r2SCAN ΔSCF on r2SCAN+rVV10 geometries gives a surface Zn atom (bonded to 4 O; 1.3 Å below the adsorbate-free surface's top heavy atom; one of 2 alike) beside intact adsorbed H2O2 on hydroxylated wurtzite ZnO(0001) with a bridging OH density of 5.6 × 10¹⁴ cm⁻² (surface concentration Γ = 0.92 nm⁻²) (remark: the slab has an unscreened polarization field; the slab's own field lowers the top's lines by roughly 0.2 eV against the substrate's; its calibration, in a metal, may not carry over; at best metastable, as a reacted form is lower; a bond of the surface opens) an E_B(Zn 2p3/2) (adsorbate-free surface E_vac = 0, calibrated to one experimental line) of 1024.69 eV.